compound & space group & method & result \\
\hline
Ta2AgO6 & No. 12 & DFT-r2SCAN & gap slope with pressure 3.6 meV/GPa; calculated gap slope with log volume -0.41 eV; calculated least direct gap slope with log volume -0.59 eV; log moment slope with log volume 0.37; hydrostatic bulk modulus 115 GPa \\
LaBaBS4 & No. 11 & DFT-r2SCAN & gap slope with pressure 27.4 meV/GPa; calculated gap slope with log volume -1.19 eV; calculated least direct gap slope with log volume -1.22 eV; hydrostatic bulk modulus 43.4 GPa \\
C3H5N5O3Zn & No. 9 & r²SCAN+rVV10 & gap slope with pressure -45.8 meV/GPa; calculated gap slope with log volume 1.46 eV; calculated least direct gap slope with log volume 1.06 eV; hydrostatic bulk modulus 31.9 GPa \\
YCaNaH6 & No. 174 & DFT-r2SCAN & gap slope with pressure 12.8 meV/GPa; calculated gap slope with log volume -0.62 eV; calculated least direct gap slope with log volume -0.51 eV; hydrostatic bulk modulus 48.6 GPa \\
dirhodium trioxide & No. 60 & DFT-r2SCAN & gap slope with pressure 9.9 meV/GPa; calculated gap slope with log volume -2.61 eV; calculated least direct gap slope with log volume -2.67 eV; hydrostatic bulk modulus 262 GPa \\
BaPtP2O8 & No. 12 & DFT-r2SCAN & gap slope with pressure 23.8 meV/GPa; calculated gap slope with log volume -1.55 eV; calculated least direct gap slope with log volume -1.04 eV; hydrostatic bulk modulus 65.1 GPa \\
Ga2Na2GeSe6 & No. 43 & r²SCAN+rVV10 & gap slope with pressure 61.6 meV/GPa; calculated gap slope with log volume -1.61 eV; calculated least direct gap slope with log volume -1.61 eV; hydrostatic bulk modulus 26.1 GPa \\
astrakhanite-type Na2Cd(SO4)2·4H2O & - & DFT-r2SCAN & gap slope with pressure 105 meV/GPa; calculated gap slope with log volume -3.69 eV; calculated least direct gap slope with log volume -3.89 eV; hydrostatic bulk modulus 35.2 GPa \\
BaVMo2O8 & P-3m1 & r²SCAN+U & gap slope with pressure -42.7 meV/GPa; calculated gap slope with log volume 2.60 eV; calculated least direct gap slope with log volume 2.60 eV; log moment slope with log volume -0.12; hydrostatic bulk modulus 60.9 GPa \\
Ac4N2Te2S & No. 12 & r²SCAN+rVV10 & gap slope with pressure -40.0 meV/GPa; calculated gap slope with log volume 2.10 eV; calculated least direct gap slope with log volume 2.45 eV; hydrostatic bulk modulus 52.4 GPa \\
PtCu2Y2SrBa2O10 & No. 12 & DFT-r2SCAN & gap slope with pressure 2.5 meV/GPa; calculated gap slope with log volume -0.28 eV; calculated least direct gap slope with log volume 0.00 eV; log moment slope with log volume 0.05; hydrostatic bulk modulus 111 GPa \\
CdSrBaSb2 & No. 36 & r²SCAN+rVV10 & gap slope with pressure -101 meV/GPa; calculated gap slope with log volume 3.29 eV; calculated least direct gap slope with log volume 1.04 eV; hydrostatic bulk modulus 32.6 GPa \\